Calculated properties

## NTe (Cmcm)
SCAN+rVV10 results
remark: doubtful: it includes the strain energy of another functional's geometry
enthalpy of formation: 0.8 eV/atom

## Co4Si5 (I4/mmm)
SOGGA results
remark: doubtful: it includes the strain energy of another functional's geometry
enthalpy of formation: -0.3 eV/atom

## TaO (P4/nmm)
PBEsol results
enthalpy of formation: -1.8 eV/atom

## Cu$_2$ZrO$_3$ (P2$_1$/m)
rVV10 results
enthalpy of formation: -1.9 eV/atom